formula & system & theory & remark & distance from W to C (the 2 nearest C among the neighbors of W and of its starting site) [Å] & stretching force constant between W and C (the 2 nearest C among the neighbors of W and of its starting site) [eV/Å²] & distance from W to Si (the nearest Si among the neighbors of W and of its starting site) [Å] & stretching force constant between W and Si (the nearest Si among the neighbors of W and of its starting site) [eV/Å²] & distance from W to Si (the 2nd to 3rd nearest Si among the neighbors of W and of its starting site) [Å] & stretching force constant between W and Si (the 2nd to 3rd nearest Si among the neighbors of W and of its starting site) [eV/Å²] \\
\hline
4H-silicon carbide & W substitutional on C, 4H polytype, hexagonal C site, charge state +2, W relaxed off-center, resembling a vacancy-interstitial pair & PBEsol & from a small supercell, whose images affect the defect strongly & 2.22 & 10.2 & 2.23 & 20.2 & 2.33 & 13.3 \\